Calculated properties

We ran PBEsol on the band of the bend of OH bonded to Si (mixed with the Si-O stretch of OH bonded to Si; one mode per cell) at the reacting site before the step O-HfCl3* + MeOH → O-HfCl2(OMe)* + HCl (earlier: HfCl4 binds at O-H and loses Cl as HCl) on SiO$_{2}$(101) (α-cristobalite, 4.9 single silanols/nm²) (in-plane cell area of 1.6 nm²) (remark: not checked against measurements) and found that its infrared intensity per cell for polarization perpendicular to the surface is 50 km/mol.